We ran r2SCAN + Landauer transport on Ta at the Σ5 symmetric tilt GB in bcc W with boundary plane (210) and tilt axis [001] (occupying W lattice sites, 1.11 solutes per nm²) (remark: this method missed its lab check on pure metals' clean boundaries; may not be converged) and found that its additional specific resistance due to the solute is -0.020 fΩ m², its resistance-area product is 1.40 fΩ m², its mean electron reflectivity is 54.4 % and its area-normalized Landauer conductance is 0.3887 ×10¹⁵ S/m². When Σ3 (111)[1-10] symmetric tilt grain boundary of CsCl-structured NiAl with substitutional Zn on Ni sites (1.76 solute atoms/nm²) is calculated with r2SCAN + Landauer transport (remark: this method missed its lab check on pure metals' clean boundaries; may not be converged), the additional specific resistance due to the solute is 0.037 fΩ m², the resistance-area product is 0.736 fΩ m², the mean electron reflectivity is 44.3 % and the area-normalized Landauer conductance is 0.6017 ×10¹⁵ S/m². When substitutional Mg (Si site) at the (011) twin boundary of NiSi in the MnP structure (1.51 solute atoms/nm²) is calculated with r2SCAN + Landauer transport (remark: this method missed its lab check on pure metals' clean boundaries; the solute hardly binds there; the solute's site lies off the boundary plane; may not be converged), the additional specific resistance due to the solute is 0.4 fΩ m², the resistance-area product is 2.24 fΩ m², the mean electron reflectivity is 55.8 % and the area-normalized Landauer conductance is 0.2489 ×10¹⁵ S/m². We ran PBEsol + Landauer transport on Ta impurity at the (111) Σ7 twist grain boundary in fcc Cu (occupying Cu lattice sites, 2.58 solutes per nm²) (remark: the same calculation in r2SCAN missed its lab check on pure metals' clean boundaries; the solute changed the boundary's structure; may not be converged) and found that its additional specific resistance due to the solute is 0.353 fΩ m², its resistance-area product is 0.459 fΩ m², its mean electron reflectivity is 33.8 % and its area-normalized Landauer conductance is 0.7369 ×10¹⁵ S/m². We ran LAK + Landauer transport on Mg in bcc Mo (at the Σ13 (510)[001] STGB) (occupying Mo lattice sites, 3.95 solutes per nm²) (remark: the same calculation in r2SCAN missed its lab check on pure metals' clean boundaries; may not be converged) and found that its additional specific resistance due to the solute is 0.429 fΩ m², its resistance-area product is 1.05 fΩ m², its mean electron reflectivity is 55.7 % and its area-normalized Landauer conductance is 0.5289 ×10¹⁵ S/m². We ran PBEsol + Landauer transport on Ag at the (11-24)[1-100] symmetric tilt grain boundary in hcp Ru (substituting for Ru, 3.1 solute atoms per nm²) (remark: the same calculation in r2SCAN missed its lab check on pure metals' clean boundaries; may not be converged) and found that its additional specific resistance due to the solute is -0.060 fΩ m², its resistance-area product is 0.681 fΩ m², its mean electron reflectivity is 54.4 % and its area-normalized Landauer conductance is 0.7987 ×10¹⁵ S/m². When F at the Σ5(001) twist GB in fcc Ir (occupying Ir lattice sites, 2.71 solutes per nm²) is calculated with LAK + Landauer transport (remark: the same calculation in r2SCAN missed its lab check on pure metals' clean boundaries; the solute changed the boundary's structure; may not be converged), the additional specific resistance due to the solute is 0.17 fΩ m², the resistance-area product is 0.794 fΩ m², the mean electron reflectivity is 61.3 % and the area-normalized Landauer conductance is 0.7718 ×10¹⁵ S/m².